{"compound": "Hf3ZrS6Se2", "space_group": "Cm", "system": "+2.4% biaxial strain in the (100) plane, other dimensions held", "method": "PBE+D3(BJ)", "mean nearest-neighbour (NN) spacing [angstrom]": 2.578, "shortest Hf nearest-neighbour distance [angstrom]": 2.552, "d_max from Hf to its first coordination shell [angstrom]": 2.677}
{"compound": "CdHg5S6", "space_group": "Pm", "method": "HSE06", "calculated energy band gap [eV]": 0.59}